Formula	Case	Theory	Remark	Association energy for neutral defects (energy cost of separating the pair) [eV]
baddeleyite-type hafnium dioxide	F<sub>i</sub>–Sr<sub>Hf</sub> pair	HSE06	Sr_Hf–F_i(0) can rearrange into a lower defect; the host may rearrange around Sr_Hf–F_i(0); Sr_Hf–F_i can rearrange into a lower defect; the host may rearrange around Sr_Hf(0); the host may rearrange around F_i(0); F_i can rearrange into a lower defect	1.80